- Si(111) with a single hydrogen atom chemisorbed on each first-layer silicon atom, etch step (*Si)Si(OH)3 + H2O(g) + NH3(g) → *SiH + NH3(g) + Si(OH)4(g) (H2O breaking the last Si-Si back bond, with NH3 as the proton's relay; once the site has reacted with 2 H2O), 1.15 nm² cell: RPBE//r2SCAN+rVV10 (remark: r2SCAN+rVV10 missed its lab check on barriers; a higher saddle may lie on the way) activation barrier relative to the adsorbed reactants 1.17 eV, ETS (relative to separated reactants) 0.67 eV
- methylated amorphous SiO2 (a model of SiOCH), with 2.8 Si-CH3 and 1.4 OH per nm², carrying the product of O-H* + MoCl5 → O-MoCl4* + HCl, reaction MoCl4* + H2 → MoHCl3* + HCl, 1.45 nm² cell: optB88-vdW//r2SCAN+rVV10 (remark: not checked against measurements; from a constrained structure, not a true saddle; one patch of a glass that a learned potential made; the reference surface relaxed to a lower form; the slab may have a lower form) activation energy from the adsorbed state 0.84 eV, apparent activation energy relative to the separated reactants 0.79 eV
- α-Al₂O₃(0001), hydroxylated, 15.3 bridging OH groups/nm², reaction O-H* + ZrCp(NMe2)3 → O-Zr(C5H5)(NMe2)2* + HNMe2 (first ligand exchange), 1.37 nm² cell: r2SCAN+rVV10 (remark: this method missed its lab check on barriers) activation barrier relative to the adsorbed state 1.11 eV, TS energy vs. separated reactants 0.07 eV, Eb,rev referenced to the adsorbed products 0.39 eV
- organosilicate glass (SiCOH) with one methyl group to each Si (modelled as Si22C22O33H66), reaction Si-O + H2 → Si-H + H-O of one molecule with one Si-O bond, at the bond with the lowest transition state found: rev-vdW-DF2 on r2SCAN+rVV10 geometries (remark: barely checked against measurements; the glass is a bond-switching model; probably about 0.2 eV too low, to judge by coupled cluster on molecules) activation energy relative to the molecule's lowest-energy state next to the bond 2.47 eV
- Mo(110) (clean surface), reaction Ru(tmm)(CO)3 → Ru(tmm)(CO)2* + CO* (Ru(tmm)(CO)3 = tricarbonyl(trimethylenemethane)ruthenium), 1.12 nm² cell: optB88-vdW//r2SCAN+rVV10 (remark: r2SCAN+rVV10 missed its lab check on barriers; a lower path may exist; the adsorbed molecule has a nearly broken bond) activation energy from the adsorbed state 0.37 eV
- amorphous TiO₂ with 4.1×10¹⁴ OH/cm², reaction O-H* + Ru(dmbd)(CO)3 → O-Ru(CO)3(dmbd·H)* (Ru(dmbd)(CO)3 = tricarbonyl(2,3-dimethylbutadiene)ruthenium), 1.46 nm² cell: optB88-vdW//r2SCAN+rVV10 (remark: r2SCAN+rVV10 missed its lab check on barriers; a lower path may exist; one patch of a glass that a learned potential made) activation energy from the adsorbed state 0.82 eV, apparent activation energy relative to the separated reactants -0.35 eV
- Si(110) surface with all other surface sites capped by H, reaction PH3(g) → PH2* + H* (dissociative adsorption) at two bonded surface atoms (bare Ge and bare Ge), 1.25 nm² cell: HSE06-D3(BJ)//r2SCAN+rVV10 with a ωB97M-V cluster correction (remark: r2SCAN+rVV10 missed its lab check on barriers) activation barrier relative to the adsorbed state 1.10 eV, TS energy vs. separated reactants 0.19 eV, Ea,rev 1.99 eV
- amorphous InGaZnO4 with 6.9 OH per nm², reaction O-H* + O-SiMe2(NMe2)* → (O)2SiMe2* + HNMe2 (later ligand exchange; following O-H* + SiMe2(NMe2)2 → O-SiMe2(NMe2)* + HNMe2; the grafted Si is bonded to one O of the surface), 1.16 nm² cell: ωB97M-V//r2SCAN+rVV10 (remark: r2SCAN+rVV10 missed its lab check on barriers; a higher saddle may lie on the way; may be largely strain; one patch of a glass that a learned potential made; the saddle covers only part of the step) activation barrier 1.10 eV
- Zn₂SiO₄ in non-crystalline form, reaction Zn-O + H2O → Zn-OH + H-O of one molecule with one Zn-O bond, at one 1.93 Å bond picked for a low transition state, with the attacked Zn bonded to 4 O, and the leaving O to 1 Si and 2 Zn at angles of 107° and 117° to the bond: rev-vdW-DF2 on r2SCAN+rVV10 geometries (remark: barely checked against measurements; a learned potential made the glass; other bonds change too; probably about 0.2 eV too low, to judge by coupled cluster on molecules; the search is unsure in glasses with a metal; includes the molecule's move from another atom, where it may react more easily; the attacked bond doesn't fully break) activation energy relative to the molecule's lowest-energy state next to the bond 0.34 eV
- W(110) (clean surface), reaction C5HF6O2* + H2O → Hhfac + OH* at a full inhibitor layer of hexafluoroacetylacetone (enol) (bound by Hhfac → C5HO2F6* + ½ H2; 2.0 per nm²), 1.48 nm² cell: r2SCAN+rVV10 (remark: this method missed its lab check on layers' densities and losses) activation energy from the adsorbed state 0.64 eV, apparent activation energy relative to the separated reactants -0.49 eV, ΔE_rxn (separated reactants → adsorbed products) -0.68 eV, overall energy change of reaction from isolated reactants to isolated products 3.03 eV, ΔE_des (gaseous product) 3.71 eV
- a-Si₃N₄ slab terminated by NH₂ (4.3 nm⁻²) and NH (4.3 nm⁻²), reaction C2H3O2* + H2 → AcOH + H* at a full inhibitor layer of acetic acid (bound by AcOH + NH2* → C2H3O2* + NH3; 4.3 per nm²), 1.16 nm² cell: HSE06-D3(BJ)//r2SCAN+rVV10 (remark: r2SCAN+rVV10 missed its lab check on layers' densities and losses; its edge-sharing tetrahedra may be unusually reactive; one patch of a glass that a learned potential made; the slab has a lower form) activation energy from the adsorbed state 2.01 eV, apparent activation energy relative to the separated reactants 1.91 eV, ΔE_rxn (separated reactants → adsorbed products) 0.23 eV, overall energy change of reaction from isolated reactants to isolated products 0.94 eV, ΔE_des (gaseous product) 0.71 eV
- Cu2O(100) with 5.6 bridging OH per nm² (a model of copper's native oxide), carrying the product of Mo(CO)6 → Mo(CO)5* + CO, reaction Mo(CO)5* + H2 → Mo(CO)5(H2) (which leaves the surface), 1.43 nm² cell: rev-vdW-DF2//r2SCAN+rVV10 (remark: not checked against measurements) activation energy from the adsorbed state 0.71 eV, apparent activation energy relative to the separated reactants 0.63 eV, ΔE_rxn (separated reactants → adsorbed products) 0.24 eV